With r2SCAN, we obtain for Rh$_{2}$BaAs$_{2}$ [C2/c] a mean Ba Bader volume of 27.3 Å^3, a mean Rh Bader volume of 20.6 Å^3 and a mean As Bader volume of 21.1 Å^3.
Calculations on Fe$_{2}$NaKI$_{8}$ [C2/m] with r²SCAN+U+rVV10 yield a mean K Bader volume of 24.1 Å^3, a mean Na Bader volume of 10.1 Å^3, a mean Fe Bader volume of 14.2 Å^3 and a mean I Bader volume of 53.0 Å^3.
With r2SCAN, we obtain for In$_{2}$Zn$_{2}$Sr [I4/mmm] a mean Sr Bader volume of 21.0 Å^3, a mean Zn Bader volume of 20.9 Å^3 and a mean In Bader volume of 29.1 Å^3.
With r2SCAN, we obtain for Pr$_{4}$Na$_{2}$O$_{2}$Cl$_{9}$ [P2$_{1}$/m] a mean Na Bader volume of 9.9 Å^3, a mean Pr Bader volume of 19.7 Å^3, a mean O Bader volume of 13.0 Å^3 and a mean Cl Bader volume of 31.6 Å^3.
Calculations on PtCa$_{2}$As$_{2}$ [C2/m] with r2SCAN yield a mean Ca Bader volume of 14.0 Å^3, a mean Pt Bader volume of 28.0 Å^3 and a mean As Bader volume of 28.2 Å^3.
With r2SCAN, we obtain for CaY3Mg8 [P3m1] a mean Ca Bader volume of 17.1 Å^3, a mean Y Bader volume of 24.3 Å^3 and a mean Mg Bader volume of 26.8 Å^3.
Calculations on Bi$_{8}$Ag$_{3}$S$_{13}$ [C2/m] with r²SCAN+rVV10 yield a mean Ag Bader volume of 19.5 Å^3, a mean Bi Bader volume of 22.6 Å^3 and a mean S Bader volume of 26.0 Å^3.
With r²SCAN+rVV10, we obtain for Ca$_{4}$Se$_{3}$S [P2/c] a mean Ca Bader volume of 13.6 Å^3, a mean Se Bader volume of 37.2 Å^3 and a mean S Bader volume of 34.1 Å^3.
With r²SCAN+rVV10, we obtain for BaS$_{3}$ [P$\bar{4}$2$_{1}$m] a mean Ba Bader volume of 25.2 Å^3 and a mean S Bader volume of 24.3 Å^3.
Calculations on AuRu2O3F6 [Cm] with r2SCAN yield a mean Au Bader volume of 22.6 Å^3, a mean Ru Bader volume of 9.8 Å^3, a mean O Bader volume of 13.7 Å^3 and a mean F Bader volume of 14.2 Å^3.
With r2SCAN, we obtain for Cu$_{2}$MgSc [Fm$\bar{3}$m] a mean Sc Bader volume of 11.4 Å^3, a mean Mg Bader volume of 5.9 Å^3 and a mean Cu Bader volume of 23.3 Å^3.
Calculations on TiNbP$_{3}$O$_{12}$ [R3c] with r2SCAN yield a mean Ti Bader volume of 6.7 Å^3, a mean Nb Bader volume of 8.8 Å^3, a mean P Bader volume of 2.8 Å^3 and a mean O Bader volume of 16.3 Å^3.
With r2SCAN, we obtain for VInO$_{4}$ [Pnc2] a mean In Bader volume of 11.6 Å^3, a mean V Bader volume of 6.6 Å^3 and a mean O Bader volume of 12.5 Å^3.
Calculations on Sn$_{12}$Ca$_{3}$Sr [P4/mmm] with r2SCAN yield a mean Sr Bader volume of 18.6 Å^3, a mean Ca Bader volume of 14.5 Å^3 and a mean Sn Bader volume of 30.9 Å^3.
With r2SCAN, we obtain for Al3B28 [P1] a mean Al Bader volume of 5.4 Å^3 and a mean B Bader volume of 8.1 Å^3.
With r2SCAN, we obtain for Zn$_{4}$Cu$_{2}$Sc$_{3}$ [C2/m] a mean Sc Bader volume of 11.6 Å^3, a mean Cu Bader volume of 18.9 Å^3 and a mean Zn Bader volume of 18.9 Å^3.
With r²SCAN+rVV10, we obtain for YCaBa$_{2}$Se$_{4}$ [P2/m] a mean Ba Bader volume of 27.8 Å^3, a mean Ca Bader volume of 14.1 Å^3, a mean Y Bader volume of 16.4 Å^3 and a mean Se Bader volume of 37.4 Å^3.
Calculations on RbAg2SbS4 [P3221] with r²SCAN+rVV10 yield a mean Rb Bader volume of 26.4 Å^3, a mean Ag Bader volume of 23.4 Å^3, a mean Sb Bader volume of 19.2 Å^3 and a mean S Bader volume of 29.0 Å^3.
With r2SCAN, we obtain for GaAu$_{5}$Y$_{6}$ [Immm] a mean Y Bader volume of 15.8 Å^3, a mean Au Bader volume of 30.9 Å^3 and a mean Ga Bader volume of 27.6 Å^3.
With r2SCAN, we obtain for NpAsSe [P2$_{1}$/m] a mean Np Bader volume of 20.6 Å^3, a mean As Bader volume of 23.1 Å^3 and a mean Se Bader volume of 27.3 Å^3.
With r2SCAN, we obtain for cubic LuH$_{2}$ a mean Lu Bader volume of 14.6 Å^3 and a mean H Bader volume of 8.3 Å^3.
With r2SCAN, we obtain for NbMg$_{2}$N$_{3}$ [C2/c] a mean Mg Bader volume of 5.0 Å^3, a mean Nb Bader volume of 10.8 Å^3 and a mean N Bader volume of 17.6 Å^3.
With r²SCAN+rVV10, we obtain for VTiNaTe$_{4}$ [P1] a mean Na Bader volume of 10.7 Å^3, a mean Ti Bader volume of 11.0 Å^3, a mean V Bader volume of 12.0 Å^3 and a mean Te Bader volume of 41.1 Å^3.
Calculations on IrNiSr$_{6}$ [C2/m] with r²SCAN+rVV10 yield a mean Sr Bader volume of 35.1 Å^3, a mean Ni Bader volume of 54.6 Å^3 and a mean Ir Bader volume of 60.9 Å^3.
Calculations on ScNi$_{2}$GeO$_{6}$ [P1] with r²SCAN+U yield a mean Ni Bader volume of 8.2 Å^3, a mean Sc Bader volume of 8.3 Å^3, a mean Ge Bader volume of 6.2 Å^3 and a mean O Bader volume of 11.4 Å^3.
Calculations on K2Li4UO6 [P-3m1] with r2SCAN yield a mean K Bader volume of 19.8 Å^3, a mean Li Bader volume of 3.6 Å^3, a mean U Bader volume of 13.8 Å^3 and a mean O Bader volume of 18.1 Å^3.
With r2SCAN, we obtain for NbYRa$_{2}$O$_{6}$ [Fm$\bar{3}$m] a mean Ra Bader volume of 25.4 Å^3, a mean Y Bader volume of 12.0 Å^3, a mean Nb Bader volume of 8.9 Å^3 and a mean O Bader volume of 14.0 Å^3.
Calculations on Au$_{5}$PtBa$_{6}$ [Cmmm] with r2SCAN yield a mean Ba Bader volume of 26.8 Å^3, a mean Pt Bader volume of 35.6 Å^3 and a mean Au Bader volume of 35.1 Å^3.
Calculations on Na6CaI8 [Fm-3m] with r²SCAN+rVV10 yield a mean Na Bader volume of 10.1 Å^3, a mean Ca Bader volume of 14.6 Å^3 and a mean I Bader volume of 55.1 Å^3.
Calculations on SnAu$_{6}$Pd [Amm2] with r2SCAN yield a mean Pd Bader volume of 16.3 Å^3, a mean Au Bader volume of 18.2 Å^3 and a mean Sn Bader volume of 16.4 Å^3.
With r2SCAN, we obtain for K3ReH8 [I-42m] a mean K Bader volume of 21.5 Å^3, a mean Re Bader volume of 16.3 Å^3 and a mean H Bader volume of 9.5 Å^3.
Calculations on Ni2PtCu2Zn2 [C2/m] with r2SCAN yield a mean Ni Bader volume of 11.2 Å^3, a mean Pt Bader volume of 17.6 Å^3, a mean Cu Bader volume of 11.7 Å^3 and a mean Zn Bader volume of 11.1 Å^3.